Computed values

| compound | symmetry | system | theory | result | observed |
|---|---|---|---|---|---|
| Co16Si15As | R3 | spin-restricted | r²SCAN | volume 10.6 Å³/atom | - |
| TiCuAuIn intermetallic | F-43m | spin-restricted | HSE | volume 16.6 Å³/atom | - |
| WMoSe2S2 | Pmma | - | r2SCAN+rVV10 | volume 19.4 Å³/atom | - |
| HfNiCu2 | Pmmn | (100) surface, no spin | r²SCAN | surface energy 1.99 J/m2 | - |
| strontium rhodium oxide (SrRh2O4) | Pnma | elements: metals | r²SCAN | energy of the cheapest swap of two unlike atoms 3.73 eV | - |
| orpiment (arsenic trisulfide) | P2_1/c | (010) face, against: CdTe | r2SCAN+rVV10 | semilocal ionisation energy 5.87 eV; semilocal electron affinity 4.02 eV | - |
| Li7ScHf2N6 | P-31m | - | r²SCAN | net magnetic moment 0.00 μB/atom | - |
| strontium thiogallate (SrGa2S4) | Fddd | (100) face | r²SCAN | surface energy 0.53 J/m2 | - |
| Y2Te3 | C2/m | - | HSE | calculated band gap 1.26 eV | - |
| double perovskite Ba2MgUO6 | - | - | r²SCAN | formation energy -3.31 eV/atom | formation enthalpy = -3245.9 kJ/mol (298.15 K) |
| CoIrN4I3 | Cmmm | - | r²SCAN | net magnetic moment 0.00 μB/atom | - |
| Cu2CdGeSeS3 | Cm | - | r²SCAN | bulk modulus 74 GPa | - |
| scandium zirconium silicide (Sc2Zr3Si3) | P6_3/mcm | (11-22) face | r²SCAN | work function 3.55 eV | - |
| potassium sodium silicide (KNaSi2) | I4_1/acd | - | r²SCAN | density 1.86 g/cm³; energy above competing phases 72 meV/atom; cohesive energy 2.86 eV/atom | - |
| tantalum molybdenum oxide (Ta2Mo2O11) | C2/m | - | r2SCAN+rVV10 | density 6.24 g/cm³; energy above competing phases 35 meV/atom; cohesive energy 6.54 eV/atom | - |
| (110)-oriented IrSiTe surface | Fdd2 | - | r2SCAN+rVV10 | surface energy 1.37 J/m2 | - |
| Th3P4-type hafnium(IV) nitride | - | - | r²SCAN | formation energy -1.79 eV/atom | - |
| Co12Ni17 intermetallic | I-43m | - | r²SCAN | largest atomic moment 2.00 μB; magnetisation 1.27 T; size of the spin polarisation at Fermi level 67 %; lead of parallel spins over the best other order 86 meV per magnetic atom | - |
| zinc indium tin nitride (ZnIn2SnN4) | Pmn2_1 | (010) face | r2SCAN+rVV10 | surface energy 1.70 J/m2 | - |
| hafnium iron silicide (Hf2Fe3Si) | P6_3/mmc | - | r²SCAN | volume 14.2 Å³/atom | - |
| aluminum hafnium sulfide (Al4HfS8) | P2/m | - | G0W0 from r2SCAN (with r2SCAN's spin-orbit coupling added) | calculated least direct gap by G0W0 with spin-orbit coupling 1.86 eV; calculated excess of the least direct gap over the band gap by G0W0 with spin-orbit coupling 0.00 eV | - |
| Zn24Be7SiTe32 | P-43m | - | HSEsol | calculated band gap 1.53 eV | - |
| Ba2InSbO6 | Fm-3m | interstitial helium atom (He_{i}) | r²SCAN | change of the cell's net moment with one He atom added 0.00 μB | - |
| zirconium nitride (Zr17N18) | R-3m | - | r²SCAN | volume 12.2 Å³/atom | - |
| KSr4Al3(BO3)6 | R-3 | - | r²SCAN | net magnetic moment 0.00 μB/atom | - |
| actinium selenide (AcSe) | Fm-3m | (100) face | r2SCAN+rVV10 | work function 2.14 eV | - |
| AgCuSnTe3 | P21/m | (001) surface | r²SCAN | adsorption energy of OH by r2SCAN -0.11 eV; adsorption energy of OOH by r2SCAN 3.43 eV; adsorption energy of OH less that of OOH by r2SCAN -3.55 eV | - |
| scandium zirconium nitride (ScZr2N4) | I-42d | - | r²SCAN | net magnetic moment 0.00 μB/atom | - |
| CsIr2B2 | I4/mmm | (001) surface | r²SCAN | work function 1.37 eV | - |
| (311)-oriented cubic Laves phase NaAu2 surface | - | - | r²SCAN | surface energy 0.77 J/m2 | - |
| Ba2La5As3S4 | R3m | - | r²SCAN | bulk modulus 65 GPa | - |
| Sc4Mg23 intermetallic | F-43m | - | r²SCAN | volume 23.2 Å³/atom | - |